* α-cristobalite SiO2(101) with 4.9 single silanols per nm², band of the antisymmetric C-H stretch of CH3 bonded to Hf (2 modes per cell) at the reacting site after the step O-H* + HfCp2Me2 → O-Hf(C5H5)2Me* + CH4, 1.6 nm² cell: r2SCAN+rVV10 (remark: the product may have lower forms) mean length of the stretching bonds 1.097 Å, Cartesian force constant between the bond's two atoms (along the bond) 29.5 eV/Å²